Computed values

Within rev-vdW-DF2, adsorbed [Mo(acac)2] on the (111) surface of molybdenum (acac: acetylacetonate) (remark: this method missed its lab check) is found to have a formation energy taking Mo(s), CH4(g), H2O(g) and H2(g) as the reference states of 5.04 eV.
Re_5 on clean NiAl(110) (most stable structure located, not reacted with the substrate) was studied in RPBE (remark: the same calculation in r2SCAN+rVV10 missed its lab check), where its per-atom dissociation energy of the supported cluster into isolated adatoms equals 1.73 eV, its adatom detachment energy (one atom, final state an isolated adatom) equals 1.76 eV, its excess energy per atom relative to the bulk metal equals 1.96 eV, its per-atom atomization energy of the supported cluster, to free atoms and the bare surface equals 5.08 eV and its fragmentation energy into adsorbed clusters of 3 and 2 atoms equals 3.27 eV.
A Ga atom (bonded to 5 O; 3.27 Å from the defect) at interstitial H (charge -1; as a hydroxyl; nearest metals Zn at 2.4 Å, Zn at 2.5 Å, In at 2.6 Å, Ga at 2.9 Å and Ga at 3.3 Å) in amorphous multicomponent oxide with In, Ga and Zn cations in a mole ratio of 2:3:1 was studied in HSE06 on r2SCAN geometries (remark: such values missed their lab check; a learned potential made the glass; metals trap two of the electrons, and in HSE06 such forms are almost never as stable as charge +1; includes a lasting rearrangement of the glass), where its ⁷¹Ga quadrupole coupling constant (C_Q) equals -9.9 MHz.
the reaction CH4* → CH3* + H* on Al/Sc-terminated Al3Sc(111) precovered with 8.6 CH3 per nm² (1.16 nm² surface supercell) was studied in harmonic transition-state theory on RPBE//rev-vdW-DF2 (remark: the reactant is unbound in this method, so this means little), where its log₁₀ of the forward rate constant k_f (s⁻¹) at 200 °C equals -14.4, its log₁₀ of the forward rate constant k_f (s⁻¹) at 300 °C equals -10.2 and its log₁₀ of the forward rate constant k_f (s⁻¹) at 400 °C equals -7.2.
Within RPBE//r2SCAN+rVV10, the etch step (*N)SiF3 + HF(g) + H2O(g) → *NH + H2O(g) + SiF4(g) (HF breaking the last Si-N back bond, with H2O as the proton's relay; once the site has reacted with 2 HF) on (0001) face of beta-Si3N4 carrying 6.0 OH and 6.0 NH groups per square nanometer (1.50 nm² supercell) (remark: not checked against measurements; the reference surface relaxed to a lower form; the surface is metastable, as it has a lower form) is found to have an energy of the separated products relative to the separated reactants of -1.20 eV, a ΔE_rxn from isolated reactants to adsorbed products (before desorption) of -1.19 eV and a desorption energy E_des of both gas-phase products of -0.01 eV.
Within PBEsol ΔSCF on r2SCAN+rVV10 geometries, an F atom (bonded to Mo; F-Mo 1.82 Å; one of 2 alike) of intact adsorbed MoF6 on bare GaN(10-10) (coverage 1.01 per nm²) (remark: its lab check passed, but had no case like this; less sure, as electrons probably drifted into a level that the hole pulls down) is found to have a BE(F 1s) relative to E_vac of the surface prior to adsorption (single-line experimental calibration) of 689.96 eV.
Within B3LYP-D4/C-PCM with no outer waters, Pd(C2H8N2)2²⁺ (aq) (square planar, singlet, ligand bound by 4 amine N; ligand, in any protonation state: ethylenediamine) is found to have a max. harmonic vib. freq. of 3528 cm-1.
A surface Si atom (bonded to N and 2 Si, and to O of the adsorbate; 1.6 Å below the adsorbate-free surface's top heavy atom) beside reacted HCOOH (inserted into a surface Si-Si bond) on Si(100)-(2×1) with one NH2 and one H coadsorbed on each dimer in a non-alternating arrangement along the row (adsorbed at an areal density of 0.85/nm²) was studied in r2SCAN on r2SCAN+rVV10 geometries (remark: other products may be lower), where its Q_Bader of Si (ground state) equals 1.60 e and its Bader charge on core-ionised Si, counting the hole's positive charge equals 0.79 e.